compound	case	theory	remark	result
zircon (ZrSiO4)	pair made of a F dopant on an O site and a vacant Zr site (F_O–Vac_Zr), charge -3, atom: O with 1 Si at 1.59 Å and 1 Zr at 2.06 Å, 2.2 Å from the defect	HSE06 ΔSCF on r2SCAN geometries	such values missed their lab check	O 1s core-level binding energy shift from the defect-free crystal -2.07 eV
amorphous Al2O3 on amorphous InGaZnO4	O atom (bonded to 2 Ga at 1.83 to 2.12 Å and 2 Zn at 2.00 to 2.03 Å; 1.8 Å from the defect's centre; 3.8 Å into the amorphous InGaZnO4 from the interface) at an O vacancy (charge +2; 3.9 Å into the amorphous InGaZnO4 from the interface) in a stack	PBEsol ΔSCF on HSE06 geometries	atoms' shifts narrowly missed their lab check; one small model of the interface; includes a wider rearrangement of the stack; an unsure alignment	O 1s core-level shift relative to the same atom in the defect-free structure 0.33 eV; initial-state component of the O 1s CLS vs. the same atom in the defect-free cell 0.37 eV; O 1s chemical shift due to final-state effects, relative to the same atom in the defect-free system -0.04 eV
Ir(111) (clean surface)	O atom (in C2CoNO3; bonded to C; O-C 1.14 Å) of reacted Co(CO)3(NO) (split into C2CoNO3 (on Ir) and CO (on Ir)), surface coverage 0.98 nm⁻²	PBEsol ΔSCF on r2SCAN+rVV10 geometries	not checked against measurements; other products may be lower; a charge-transfer final state, so the main line may lie higher	O 1s binding energy shift relative to O bonded to C in gas-phase Co(CO)3(NO) (work function of the adsorbate-free surface added) -2.26 eV
amorphous Al2O3 sandwiched between TiN(001) electrodes with 5.2 additional O atoms/nm²	added O atom (bonded to 6 Ti at 2.17 to 2.21 Å; 4.3 Å into the electrode from the electrode's outer plane) at O on N's site (4.3 Å into the electrode from the electrode's outer plane) in a stack	r2SCAN ΔSCF	atoms' shifts narrowly missed their lab check; one small model of the interface; the stack has a lower, rebuilt form; the shift's zero is unsure by a few tenths of an eV; includes this model's interface dipole	O 1s BE shift (reference: mean peak position in defect-free amorphous Al2O3, 3–5.5 Å from the metal) 0.81 eV
a-GaZnO (Ga:Zn = 2:1)	O atom (neighbours Ga at 1.81 Å (which has 4 O), Ga at 1.87 Å (4 O), Ga at 1.95 Å (5 O); 3.78 Å from the defect) at an O vacancy holding one H (charge -1; as H on metal; the missing O was bonded to 2 Ga and 1 Zn; nearest metals Zn at 1.8 Å, Ga at 1.8 Å, Ga at 2.4 Å, Ga at 3.0 Å and Ga at 3.2 Å)	LAK ΔSCF on r2SCAN geometries	not checked against measurements; a learned potential made the glass; it may ionize in a larger cell; metals trap two of the electrons; without the cell's charged background, about 0.2 eV higher per unit of positive charge	O 1s chemical shift in binding energy, referenced to the average of all O sites in the defect-free film 0.18 eV
a-GaZnO (Ga:Zn = 5:1)	O atom (of a hydroxyl; neighbours Ga at 1.86 Å (which has 4 O), Ga at 1.89 Å (4 O); H at 1.001 Å; 1.0 Å from the defect) at an O vacancy holding two H (charge +2; as one H on metal and a hydroxyl; the missing O was bonded to 3 Ga; nearest metals Ga at 1.6 Å, Ga at 2.6 Å, Ga at 3.0 Å, Ga at 3.3 Å and Ga at 3.3 Å)	HSE06 ΔSCF on r2SCAN geometries	a learned potential made the glass; without the cell's charged background, about 0.2 eV higher per unit of positive charge	O 1s chemical shift in binding energy, referenced to the average of all O sites in the defect-free film 1.69 eV
amorphous In-Zn oxide (In:Zn = 2:1)	O atom (neighbours In at 2.04 Å (which has 4 O), In at 2.11 Å (5 O), In at 2.30 Å (5 O), In at 2.35 Å (6 O); 2.62 Å from the defect) at an O vacancy holding one H (charge +1; as H on metal; the missing O was bonded to 3 In and 1 Zn; nearest metals In at 1.9 Å, In at 2.3 Å, In at 2.3 Å, Zn at 2.7 Å and In at 3.3 Å)	r2SCAN ΔSCF	not checked against measurements; a learned potential made the glass; without the cell's charged background, about 0.2 eV higher per unit of positive charge	O 1s chemical shift in binding energy, referenced to the average of all O sites in the defect-free film 0.15 eV
hydroxyl-covered wurtzite-type ZnO(0001) bearing 5.6 bridge-bonded OH groups per square nanometer	O atom (in C2H5OZn; bonded to C and Zn, and to Zn of the surface) of the adsorbed product of the step O-ZnEt* + H2O2 → O-Zn(OEt)* + H2O (earlier: ZnEt2 binds at O-H and loses Et as C2H6), surface coverage 0.92 nm⁻²	HSE06 ΔSCF on r2SCAN+rVV10 geometries	not checked against measurements; the slab has an unscreened polarization field; the product may have lower forms	O 1s binding energy shift relative to the O atom bonded to H and O in gas-phase H2O2 -6.80 eV
monoclinic gallium oxide	pair made of a S dopant on an O site and a Ga interstitial (S_O–Ga_i), charge +3, on the Ga site with 4 O at 1.84 to 1.87 Å and the O site with 3 Ga at 1.84 to 1.94 Å, atom: O with 4 Ga at 1.90 to 2.15 Å, 1.9 Å from the defect	r2SCAN ΔSCF	such values missed their lab check	ΔEB(O 1s) relative to the same site in the perfect lattice 1.83 eV; O 1s binding energy minus its site-averaged value in the defect-free lattice 1.60 eV; initial-state contribution to the O 1s core-level shift relative to the same site in the perfect crystal 2.04 eV; final-state contribution to the O 1s core-level shift relative to the same site in the perfect crystal -0.21 eV
amorphous SiO2 between Mo(110) electrodes with 1.8 more O per nm²	O atom (bonded to 1 Si at 1.57 Å and 1 Mg at 1.84 Å with an angle of 123°; bonded to the added Mg; 4.6 Å into the amorphous SiO2 from the electrode's outer plane) at Mg on Si's site (3.2 Å into the amorphous SiO2 from the electrode's outer plane) in a stack	LAK ΔSCF on r2SCAN geometries	atoms' shifts narrowly missed their lab check; one small model of the interface; the stack has a lower, rebuilt form; includes a wider rearrangement of the stack; the shift's zero is unsure by a few tenths of an eV	O 1s BE shift (reference: mean peak position in defect-free amorphous SiO2, 3–5.5 Å from the metal) -1.87 eV
(001)Si/SiO2 structure at 1.5% equibiaxial compressive strain	O atom (bonded to 2 Si at 1.64 to 1.68 Å with an angle of 135°; 3.0 Å from the defect's centre; 0.4 Å into the Si from the interface) at a Si vacancy (charge -1; spin moment 1 μB; 2.1 Å into the Si from the interface) in a stack	r2SCAN ΔSCF on HSE06 geometries	atoms' shifts narrowly missed their lab check; one small model of the interface; the mean of any spin-split line; includes this model's interface dipole	O 1s chemical shift from the average binding energy in the bulk-like region of the amorphous SiO2 in the absence of the defect -2.20 eV
SiO2 on 4H-SiC(1-100)	O atom (bonded to 3 Si at 1.83 to 1.85 Å; 4.0 Å from the defect's centre; 1.3 Å into the 4H-SiC from the interface) at interstitial C (charge +2; 1.6 Å into the amorphous SiO2 from the interface) in a stack	r2SCAN ΔSCF on HSE06 geometries	atoms' shifts narrowly missed their lab check; one small model of the interface; includes a wider rearrangement of the stack; atoms move off their sites	O 1s core-level shift relative to the same atom in the defect-free structure 2.50 eV